DFT results

Within r²SCAN+rVV10, C6H15F4NS (space group #2) is found to have an effective mass mn* for electrons 9° away from [1−1−1] of 7.7 mₑ, an effective mass mn* for electrons 25° away from [11−1] of 10 mₑ and an electron effective mass along a direction 24° from [100] of 35 mₑ.

Cs2TlCd2F7 (space group I4/mmm) was studied in DFT-r2SCAN, where its energy separation ΔE to the next valence band equals 0.00 eV.